Calculated properties

Mo3Si(111) covered by Co2MnSi(111); r2SCAN+rVV10; shortest nearest-neighbor distance across the interface 2.34 Å
Pnma IrGe(001) on P63/mmc BN(0001); r2SCAN+rVV10 (remark: this method failed a lab check: work of separation); work of separation 0.411 J/m²
CdTe(110) covered by NiF2(110); r2SCAN+rVV10; work of separation 0.785 J/m²; shortest nearest-neighbor distance across the interface 2.32 Å; interface dipole potential 1.12 eV
WSe2 monolayer/PdTe2; r2SCAN+rVV10 with HSE06 band edges (remark: this method failed a lab check: a barrier's change between two contacts, against spectra); φ_Bn 1.18 eV; φ_Bp 0.570 eV
inverse perovskite Sr3GeO (space group Pnma, no. 62); r2SCAN meta-GGA; epitaxial strain on GaN(0001) (best simple match) 22.7 %
R-3m PtCoO2(11-20) on I-42m Zr3GeO8(101); r2SCAN+rVV10 (remark: this method failed a lab check: work of separation); work of separation 2.40 J/m²
Fm-3m Al(100) on R3c ZnSnO3(11-20); r2SCAN+rVV10 with HSE06 band edges (remark: this method failed a lab check: a barrier's change between two metals on one substrate); φ_Bn -0.182 eV; φ_Bp 3.33 eV
hexagonal C(0001) covered by PtCoO2(0001); r2SCAN+rVV10; work of separation 1.44 J/m²; shortest nearest-neighbor distance across the interface 2.19 Å; Φ(PtCoO2) − Φ(C) 0.869 eV
Zr3IrN (space group Cmcm); r2SCAN meta-GGA; incompressibility 184 GPa
NaLuS2(10-14) deposited on CaS(100); r2SCAN+rVV10 with HSE06 band edges; valence band offset ΔE_v (positive if lower in CaS) 0.107 eV; conduction band offset ΔE_c (positive if lower in CaS) -0.0407 eV
CaS(100) covered by Ge(100); r2SCAN+rVV10; work of separation 0.960 J/m²; shortest nearest-neighbor distance across the interface 2.51 Å; interface dipole potential 1.96 eV
BP(100) covered by NiS(10-11); r2SCAN+rVV10; shortest nearest-neighbor distance across the interface 1.91 Å; interface dipole potential 0.192 eV
CuAu3(100) covered by tetragonal YSi2(001), fit 2; r2SCAN+rVV10; work of separation 3.03 J/m²; shortest nearest-neighbor distance across the interface 2.34 Å; Φ(YSi2) − Φ(CuAu3) -0.392 eV
cubic C(110) covered by cubic HfO2(111), fit 2; r2SCAN+rVV10; shortest nearest-neighbor distance across the interface 1.42 Å
TlSe(110) covered by Nb(110); r2SCAN+rVV10; shortest nearest-neighbor distance across the interface 2.51 Å; interface dipole potential 0.818 eV
P63/mmc Ru(10-11) on Pna21 ZnSiN2(010); r2SCAN+rVV10; shortest nearest-neighbor distance across the interface 2.05 Å; interface dipole potential 0.185 eV